First-principles data

- L1₁-ordered CuPt, point defect Ga_Cu, 1 out of 16: DFT (PBEsol) density of states within about 0.4 eV of the Fermi level 0.509 states/eV per atom
- WTa₆Ti (Pm3̄), point defect Zr_W, 1 out of 4: hybrid DFT (HSE06) density of states within about 0.4 eV of the Fermi level 0.662 states/eV per atom
- Al₄In₃MgSr₂ (P4̄m2): DFT (PBEsol) density of states within about 0.4 eV of the Fermi level 0.287 states/eV per atom
- PdPtF₅ (C2/c): vdW-DF3-opt1 density of states within about 0.4 eV of the Fermi level 0.466 states/eV per atom
- ordered LaAs₀.₅Sb₀.₅ (P6₃/mmc), neutral point defect V_La, 32 atoms per supercell: mTASK density of states within about 0.4 eV of the Fermi level 0.329 states/eV per atom
- SnSi₅C₂Ge₄ (P1), neutral point defect V_Si (site 4 of 5), 24 atoms per supercell: r2SCAN+SOC density of states within about 0.4 eV of the Fermi level 0.129 states/eV per atom
- Fe₅Si₃ (Im3̄m), point defect Mn_Fe (next to 8 Fe), doped with 20% manganese: HISS density of states within about 0.4 eV of the Fermi level 0.208 states/eV per atom, spin polarisation near the Fermi level 91.75 %, net spin moment of the cell 3 μB, largest spin moment on one atom 3.455 μB
- Pt5Se7Te3 (P1), Sb substituting for Te (site 3 of 3), 1 in 6: r2SCAN+rVV10 density of states within about 0.4 eV of the Fermi level 0.239 states/eV per atom
- Zr₂S₃ (C2/m), neutral point defect V_Zr (site 3 of 3), 30 atoms per supercell: hybrid DFT (HSE06) density of states within about 0.4 eV of the Fermi level 0.281 states/eV per atom
- Sc₃YMg₃ (P6₃/m): DFT (r2SCAN) density of states within about 0.4 eV of the Fermi level 1.302 states/eV per atom
- TaW5Mo2 (I4/mmm), neutral Mo-on-W antisite (next to 8 W), 32-atom cell: MS-PBEl density of states within about 0.4 eV of the Fermi level 0.436 states/eV per atom
- Hf3Ti7Ga3Sb3 (P-62m), neutral Sb interstitial, 32-atom cell: hybrid DFT (HSE06) density of states within about 0.4 eV of the Fermi level 0.421 states/eV per atom
- ordered CuS₀.₅Te₀.₅ (P4mm), point defect Br_S, doped with 12.5% bromine: PBEsol+D3(BJ) density of states within about 0.4 eV of the Fermi level 0.566 states/eV per atom
- Ti3Ni13 (P-6m2), V substituting for Ti (site 1 of 2), 16.7% V: DFT (PBEsol) (remark: doubtful) density of states within about 0.4 eV of the Fermi level 1.067 states/eV per atom, net spin moment of the cell 3.799 μB, largest spin moment on one atom 0.560 μB
- Pd2AuSn (P4/mmm), Cd substituting for Sn, 1 in 8: vdW-DF2 density of states within about 0.4 eV of the Fermi level 0.452 states/eV per atom
- CaCu5-type Pt₅Sr, neutral point defect Arᵢ, 36 atoms per supercell: rMS-RPBEl density of states within about 0.4 eV of the Fermi level 0.663 states/eV per atom
- MgNb3O8 (Cm): DFT (r2SCAN) density of states within about 0.4 eV of the Fermi level 0.223 states/eV per atom
- Ni2Zr2Ge3 (Cmcm): hybrid DFT (HSE06) density of states within about 0.4 eV of the Fermi level 0.311 states/eV per atom
- Ni₃ZrS₃ (R3̄), point defect Al_Ni, 1 out of 12: DFT (PBEsol) density of states within about 0.4 eV of the Fermi level 0.612 states/eV per atom, spin polarisation near the Fermi level -8.53 %, net spin moment of the cell 1.826 μB, largest spin moment on one atom 0.286 μB
- AlCu₂Ni₃ (C2/m): HISS density of states within about 0.4 eV of the Fermi level 0.233 states/eV per atom
- La8Ge3Se5 (R-3m), Cl substituting for Se (site 1 of 3), 1 in 10: DFT-LDA density of states within about 0.4 eV of the Fermi level 0.331 states/eV per atom
- GaAu₂Mg₃Ca₂ (Cm), neutral point defect V_Mg (next to 3 Au, 5 Ca and 4 Mg), 48 atoms per supercell: vdW-DF-cx density of states within about 0.4 eV of the Fermi level 0.487 states/eV per atom
- ZnK₃F₆ (I4/m), point defect Ba_K (8-fold site), 1 out of 9: DFT (PBEsol) density of states within about 0.4 eV of the Fermi level 0.557 states/eV per atom
- TiNb₅C₆ (C2/m): BEEF-vdW density of states within about 0.4 eV of the Fermi level 0.348 states/eV per atom